First-principles data

reaction SiH* → H* + Si* on NiSi(010) / non-spin-polarized r2SCAN+rVV10//rev-vdW-DF2 (remark: the same calculation in rev-vdW-DF2 missed its lab check; these minima needn't be the lowest) / ΔE‡_fwd relative to the local minimum adjoining the TS on the reactant side: 0.012 eV / reverse activation energy relative to the adjacent product-side local minimum: 0.404 eV